First-principles data

compound  space group  system  method  remark  result
Ag4SiO4  P42/n  (001) surface, 7.0 Å film  DFT-r2SCAN  -  computed Eg^dir 0.600 eV
rhombohedral potassium iodate (KIO3)  R3, rhombohedral  neutral vacant K site (12-fold site), relative to the pure elements, supercell of 40 atoms  r2SCAN+rVV10  doubtful: it includes the strain energy of another functional's geometry  defect formation enthalpy ΔHf 5.26 eV
molybdenum trioxide-II  -  Mo-site Cr, 1 in every 8 substituted  DFT-r2SCAN  doubtful: it includes the strain energy of another functional's geometry  ΔE_sub 2.15 eV
molybdenum ditelluride (MoTe2)  -  2D form  DFT-PBEsol  -  CBM depth below vacuum 3.73 eV